Computed values

formula, space group, functional, remark, result
Cu2Al2TeSe3, C2, DFT (r2SCAN), signs depend on the cell's orientation, linear electrooptic coefficient r43 (ionic term) 0.54 pm/V; linear electrooptic coefficient r63 (ionic term) 0.41 pm/V; linear electrooptic coefficient r32 (ionic term) 0.37 pm/V; linear electrooptic coefficient r52 (ionic term) 0.26 pm/V; linear electrooptic coefficient r41 (ionic term) 0.20 pm/V; linear electrooptic coefficient r22 (ionic term) 0.11 pm/V
Ba2Cu2O3, C2/m, hybrid DFT (HSE06), -, high-frequency dielectric constant 3.74; refractive index (RI) 1.93; optical anisotropy Δn 0.027; electronic zero-frequency reflectivity R(0) 0.101; electronic contribution to the polarizability 16.8 Å³ per formula unit